We ran DSH on IF3 (Cmc21) (remark: doubtful: the cell's symmetry or starting geometry may have kept it from a lower structure) and found that its calculated E<sub>gap</sub> is 5.04 eV.